Simulation summary

Crystal  System  Method  Dipole moment μ [D]
gaseous GeMeCl2  name: dichloro(methyl)germanium  ωB97M-V without VV10//ωB97X-D3(BJ)  2.79